Compound  System  Functional  Remark  Result
amorphous Si2N2O  Bi on Si's site  HSE  this method failed its lab check in oxides; a learned potential made the glass  CTL standard deviation across sites, (+1/0), relative to E$_{VBM}$ 0.79 eV; CTL standard deviation across sites, (0/-1), relative to E$_{VBM}$ 0.65 eV; CTL standard deviation across sites, (-1/-2), relative to E$_{VBM}$ 0.65 eV; CTL standard deviation across sites, (+1/-1), relative to E$_{VBM}$ 0.55 eV
amorphous Al2O3  interstitial Ag  HSE  this method failed its lab check; a learned potential made the glass  CTL standard deviation across sites, (+2/+1), relative to E$_{VBM}$ 0.12 eV; CTL standard deviation across sites, (+1/0), relative to E$_{VBM}$ 0.43 eV; CTL standard deviation across sites, (0/-1), relative to E$_{VBM}$ 0.22 eV; CTL standard deviation across sites, (+1/-1), relative to E$_{VBM}$ 0.28 eV